Simulation summary

| crystal | case | theory | remark | effective electron correlation energy, U_eff, of the defect in charge state 0 [eV] |
|---|---|---|---|---|
| interstitial O near the interface of SiO2 on 4H-SiC(11-20) | 1.7 Å into the 4H-SiC from interface 2, bonded to 3 Si at charge +2, bonded to 1 C + 1 Si at charge -2 | HISS | one site in one model; includes a wider rearrangement of the stack; the defect moves or rebonds away from this site; the same calculation in HSE06 missed its lab check | 2.92 |